At the transition-state theory on HSE06-D3(BJ)//r2SCAN+rVV10 level, the reaction O-AlEt2* + O3 → O-AlEt(CH2CH2-OOOH)* (oxidant's insertion; following O-H* + AlEt3 → O-AlEt2* + C2H6; the grafted Al is bonded to one O and one OH of the surface) on low-cristobalite SiO₂(101) with 4.9 single silanol groups per square nanometre (surface cell area 1.63 nm²) (remark: not checked against measurements; a higher saddle may lie on the way; a lower path may exist; a spin crossing wasn't calculated; a structure isn't fully relaxed; an electron probably moves on adsorption; its electronic state is in doubt; one determinant describes ozone poorly; the surface has already gained unpaired spins) shows a log10(k/s⁻¹) from the adsorbed state at 100 °C of 0.2, a log10(k/s⁻¹) from the adsorbed state at 200 °C of 2.5, a log10(k/s⁻¹) from the adsorbed state at 300 °C of 4.0 and a log10(k/s⁻¹) from the adsorbed state at 400 °C of 5.1.